a collision-limit estimate on PBE0-D3(BJ) run on gas-phase reaction CrBr4 → CrBr3 + Br (remark: not checked against measurements) finished: log₁₀ of the upper-bound high-pressure-limit rate coefficient in s⁻¹ at 200 °C = -2.1, log₁₀ of the upper-bound high-pressure-limit rate coefficient in s⁻¹ at 300 °C = 1.3, log₁₀ of the upper-bound high-pressure-limit rate coefficient in s⁻¹ at 400 °C = 3.7
HSE06 run on O vacancy next to 2 substitutional N on 2 neighboring O sites, near the interface of amorphous HfO2 on amorphous In2O3, a-HfO2 side of interface 1, d = 5.4 Å (remark: one site in one model) finished: total spin moment in charge state +2 = 0.00 μB